Simulation summary

We ran r2SCAN+rVV10 on monoclinic tetracarbonyldichloroosmium(II) (space group No. 15) and found that its elastic constant C11 is 20.2 GPa, its elastic constant C12 is 5.1 GPa, its elastic constant C13 is 7.2 GPa, its elastic constant C22 is 34.8 GPa, its elastic constant C23 is 6.6 GPa and its elastic constant C33 is 19.1 GPa.

We ran r2SCAN+rVV10 on ZnAu2(CN)8·8H2O (space group P-1) and found that its elastic constant C45 is -2.2 GPa, its elastic constant C46 is -0.3 GPa and its elastic constant C56 is 0.1 GPa.

When tetragonal Zr3Pd12Ag intermetallic (space group No. 123) is calculated with r²SCAN, the elastic constant C11 is 245 GPa, the elastic constant C12 is 137 GPa, the elastic constant C13 is 140 GPa, the elastic constant C33 is 238 GPa, the elastic constant C44 is 91.2 GPa and the elastic constant C66 is 97.7 GPa.

When orthorhombic zirconium manganese silicide ZrMnSi2 (space group No. 71) is calculated with r²SCAN, the elastic constant C11 is 294 GPa, the elastic constant C12 is 76.4 GPa, the elastic constant C13 is 20.7 GPa, the elastic constant C22 is 324 GPa, the elastic constant C23 is 82.9 GPa and the elastic constant C33 is 250 GPa.

When orthorhombic potassium zirconium oxide K2Zr2O5 (space group No. 52) is calculated with r²SCAN, the elastic constant C11 is 181 GPa, the elastic constant C12 is 83.6 GPa, the elastic constant C13 is 42.8 GPa, the elastic constant C22 is 173 GPa, the elastic constant C23 is 64.1 GPa and the elastic constant C33 is 108 GPa.

We ran r²SCAN on tetragonal LaNiRhSnSb (space group No. 129) and found that its elastic constant C11 is 139 GPa, its elastic constant C12 is 95.7 GPa, its elastic constant C13 is 89.7 GPa, its elastic constant C33 is 151 GPa, its elastic constant C44 is 47.7 GPa and its elastic constant C66 is 47.7 GPa.

When monoclinic strontium nickel nitride SrNiN3 (space group No. 12) is calculated with r²SCAN, the elastic constant C46 is 0.4 GPa.

We ran r²SCAN on monoclinic SrInAl intermetallic (space group No. 12) and found that its elastic constant C11 is 85.7 GPa, its elastic constant C12 is 27.3 GPa, its elastic constant C13 is 19.2 GPa, its elastic constant C22 is 84.4 GPa, its elastic constant C23 is 23.8 GPa and its elastic constant C33 is 82.0 GPa.

We ran r²SCAN on BaCaAu3 (space group Cmcm) and found that its elastic constant C11 is 56.4 GPa, its elastic constant C12 is 34.2 GPa, its elastic constant C13 is 37.8 GPa, its elastic constant C22 is 92.3 GPa, its elastic constant C23 is 55.5 GPa and its elastic constant C33 is 83.3 GPa.

When tetragonal ordered CdSn0.5Si0.5As2 (space group No. 121) is calculated with r2SCAN+rVV10, the elastic constant C11 is 82.9 GPa, the elastic constant C12 is 52.2 GPa, the elastic constant C13 is 50.8 GPa, the elastic constant C33 is 96.7 GPa, the elastic constant C44 is 35.5 GPa and the elastic constant C66 is 39.7 GPa.

We ran r²SCAN on monoclinic Sr2BiSbO6 (space group No. 14) and found that its elastic constant C46 is 7.9 GPa.

When C24H28B2CaN16O2 (space group P-1) is calculated with r2SCAN+rVV10, the elastic constant C11 is 16.3 GPa, the elastic constant C12 is 9.7 GPa, the elastic constant C13 is 11.4 GPa, the elastic constant C22 is 24.9 GPa, the elastic constant C23 is 12.9 GPa and the elastic constant C33 is 26.9 GPa.

When triclinic lithium titanium oxide LiTiO2 (space group No. 2) is calculated with r2SCAN+U, the elastic constant C44 is 57.4 GPa, the elastic constant C55 is 60.7 GPa, the elastic constant C66 is 77.2 GPa, the elastic constant C14 is -22.8 GPa, the elastic constant C15 is -8.5 GPa and the elastic constant C16 is 10.3 GPa.

When monoclinic SrTiGeO5 (space group No. 15) is calculated with r²SCAN, the elastic constant C44 is 24.3 GPa, the elastic constant C55 is 88.7 GPa, the elastic constant C66 is 57.3 GPa, the elastic constant C15 is 51.3 GPa, the elastic constant C25 is 7.5 GPa and the elastic constant C35 is -19.0 GPa.

We ran r²SCAN on orthorhombic tungstic oxide (space group No. 19) and found that its elastic constant C44 is 56.9 GPa, its elastic constant C55 is 63.5 GPa and its elastic constant C66 is 48.3 GPa.

We ran r²SCAN on Sr2ZnIrO6 (space group I4/m) and found that its elastic constant C16 is 7.9 GPa.

We ran r2SCAN+U on Ni5(PO4)4 (space group P-1) and found that its elastic constant C44 is 45.4 GPa, its elastic constant C55 is 50.2 GPa, its elastic constant C66 is 43.6 GPa, its elastic constant C14 is 17.7 GPa, its elastic constant C15 is -15.3 GPa and its elastic constant C16 is -8.7 GPa.

When orthorhombic LaNiPtAl5 intermetallic (space group No. 44) is calculated with r²SCAN, the elastic constant C11 is 189 GPa, the elastic constant C12 is 77.4 GPa, the elastic constant C13 is 45.3 GPa, the elastic constant C22 is 192 GPa, the elastic constant C23 is 77.0 GPa and the elastic constant C33 is 169 GPa.

When rhombohedral magnesium zinc rhodium oxide MgZn2Rh3O8 (space group No. 166) is calculated with r²SCAN, the elastic constant C11 is 306 GPa, the elastic constant C12 is 157 GPa, the elastic constant C13 is 129 GPa, the elastic constant C33 is 250 GPa, the elastic constant C44 is 57.5 GPa and the elastic constant C14 is 9.3 GPa.

We ran r²SCAN on monoclinic Y6GaAs2Se3 (space group No. 12) and found that its elastic constant C46 is -9.7 GPa.

We ran r²SCAN on tetragonal sodium europium double molybdate (space group No. 82) and found that its elastic constant C16 is 15.4 GPa.

We ran r²SCAN on monoclinic manganese titanium sulfide Mn2TiS4 (space group No. 12) and found that its elastic constant C46 is -4.9 GPa.

We ran r2SCAN+rVV10 on monoclinic strontium copper tantalum sulfide SrCuTaS4 (space group No. 11) and found that its elastic constant C44 is 7.0 GPa, its elastic constant C55 is 26.2 GPa, its elastic constant C66 is 2.3 GPa, its elastic constant C15 is -0.7 GPa, its elastic constant C25 is -5.3 GPa and its elastic constant C35 is 15.3 GPa.

When triclinic AsTeS2 (space group No. 1) is calculated with r2SCAN+rVV10, the elastic constant C44 is 3.7 GPa, the elastic constant C55 is 6.7 GPa, the elastic constant C66 is 2.9 GPa, the elastic constant C14 is 0.8 GPa, the elastic constant C15 is 0.7 GPa and the elastic constant C16 is -1.5 GPa.

We ran r²SCAN on monoclinic Zr2IrPd intermetallic (space group No. 11) and found that its elastic constant C11 is 229 GPa, its elastic constant C12 is 148 GPa, its elastic constant C13 is 134 GPa, its elastic constant C22 is 244 GPa, its elastic constant C23 is 155 GPa and its elastic constant C33 is 175 GPa.

We ran r²SCAN on orthorhombic vanadium manganese boride V2MnB2 (space group No. 71) and found that its elastic constant C11 is 367 GPa, its elastic constant C12 is 133 GPa, its elastic constant C13 is 133 GPa, its elastic constant C22 is 507 GPa, its elastic constant C23 is 54.1 GPa and its elastic constant C33 is 455 GPa.

When triclinic LaBN2 (space group No. 2) is calculated with r²SCAN, the elastic constant C11 is 187 GPa, the elastic constant C12 is 105 GPa, the elastic constant C13 is 108 GPa, the elastic constant C22 is 188 GPa, the elastic constant C23 is 74.4 GPa and the elastic constant C33 is 277 GPa.

We ran r²SCAN on tetragonal Sr2Rh4GaSn3 intermetallic (space group No. 115) and found that its elastic constant C11 is 137 GPa, its elastic constant C12 is 71.8 GPa, its elastic constant C13 is 89.4 GPa, its elastic constant C33 is 132 GPa, its elastic constant C44 is 33.8 GPa and its elastic constant C66 is 34.5 GPa.

We ran r²SCAN on triclinic K4U5O15(TeO3)2 (space group No. 2) and found that its elastic constant C45 is 5.5 GPa, its elastic constant C46 is 6.8 GPa and its elastic constant C56 is 5.3 GPa.

When Sc4N (space group C2/c) is calculated with r²SCAN, the elastic constant C11 is 151 GPa, the elastic constant C12 is 12.9 GPa, the elastic constant C13 is 64.1 GPa, the elastic constant C22 is 152 GPa, the elastic constant C23 is 62.1 GPa and the elastic constant C33 is 111 GPa.

When triclinic Zn2Te2O7 (space group No. 1) is calculated with r²SCAN, the elastic constant C44 is 41.7 GPa, the elastic constant C55 is 37.6 GPa, the elastic constant C66 is 34.4 GPa, the elastic constant C14 is 4.1 GPa, the elastic constant C15 is -11.9 GPa and the elastic constant C16 is -8.7 GPa.

We ran r²SCAN on monoclinic La3Cu2Zn4 intermetallic (space group No. 12) and found that its elastic constant C44 is 26.3 GPa, its elastic constant C55 is 11.6 GPa, its elastic constant C66 is 25.9 GPa, its elastic constant C15 is -0.4 GPa, its elastic constant C25 is -6.0 GPa and its elastic constant C35 is 4.0 GPa.